{"formula": "monoclinic InCuCd2Se4", "sg": "Cm", "xc": "rev-vdW-DF2", "average volume per atom [Å³/atom]": 27.6}
{"formula": "NaLiSrBr4", "sg": "Cm", "case": "at 4 GPa", "xc": "PBEsol", "remark": "without LO-TO splitting", "highest-frequency Γ mode without LO–TO splitting [1/cm]": 278}
{"formula": "monoclinic CsHSe3", "sg": "P21", "xc": "r2SCAN", "min. optical phonon freq. at Γ (imag. as negative) [1/cm]": 18.79, "orientationally averaged electronic relative permittivity εr,∞": 4.131, "directionally averaged long-wavelength refractive index": 2.033}
{"formula": "cubic RuWTa2", "sg": "F-43m", "xc": "PBEsol", "density of states within about 0.2 eV of the Fermi energy [states/eV per atom]": 0.657, "Fermi velocity averaged over the Fermi surface [10⁵ m/s]": 3.464, "G_VRH [GPa]": 114.0, "modulus of elasticity (Hill average) [GPa]": 299.8, "elastic stiffness constant C11 [GPa]": 444.3, "elastic stiffness constant C12 [GPa]": 181.5}
{"formula": "monoclinic KAsF4", "sg": "C2", "xc": "PBEsol", "G_VRH [GPa]": 7.43, "modulus of elasticity (Hill average) [GPa]": 19.29, "Poisson's ratio (Voigt–Reuss–Hill average)": 0.299, "speed of sound (longitudinal, polycrystalline) [km/s]": 2.921, "shear sound speed (polycrystalline) [km/s]": 1.564}
{"formula": "rhombohedral Al4In3As7", "sg": "R3m", "xc": "r2SCAN", "min. optical phonon freq. at Γ (imag. as negative) [1/cm]": 31.37}
{"formula": "orthorhombic PbSn3Si2", "sg": "Imm2", "xc": "PBEsol", "average volume per atom [Å³/atom]": 30.3}
{"formula": "monoclinic Sr3Ba3S2Se4", "sg": "C2", "xc": "optB88-vdW", "enthalpy of formation [eV atom⁻¹]": -2.42}
{"formula": "Pb5C2Ge2Sn", "sg": "R3m", "xc": "vdW-DF3-opt1", "density of states within about 0.2 eV of the Fermi energy [states/eV per atom]": 0.483}
{"formula": "monoclinic Ag2CuC3N3S3", "sg": "Cm", "xc": "PET-OMAD-S (machine-learned potential)", "average volume per atom [Å³/atom]": 19.8}
{"formula": "tetragonal Pt6MoAl", "sg": "P4/mmm", "xc": "PBEsol", "electron-phonon resistivity at 300 K [uOhm cm]": 36.6}
{"formula": "monoclinic Ti6Zr3C2N", "sg": "C2/m", "xc": "vdW-DF3-opt2", "density of states within about 0.4 eV of the Fermi energy [states/eV per atom]": 0.858}